- clean Ge(111)-2×2 with adatoms, reaction Si2H6(g) → SiH3* + SiH3* (dissociative adsorption; SiH3 goes to the Ge adatom and SiH3 to the Ge rest atom) at an adatom and the nearest rest atom (bare Ge and bare Ge), 1.66 nm² cell: r2SCAN+rVV10 Si-Ge distance at the transition state (a bond that the reaction forms, shorter of two) 2.69 Å, Si-Ge distance at the transition state (a bond that the reaction forms, longer of two) 2.80 Å, Si-Si distance at the transition state (a bond that the reaction breaks) 2.60 Å, lower bound on the transition state's imaginary frequency 261 cm-1